Computed values

According to r²SCAN+rVV10, the reaction Si-N + NH3 → Si-NH2 + H-N of one molecule with one Si-N bond in Si46N32C26H28 model of a-SiCN:H at 21 at% H (at one 1.81 Å bond picked as typical, with the attacked Si bonded to 3 N and 1 C, and the leaving N to 3 Si at angles of 113° and 121° to the bond, before the molecule comes) (remark: the glass is a bond-switching model) has a Bader charge on the attacked Si atom of 3.02 e and a Bader charge q(N) of the leaving atom of -2.28 e.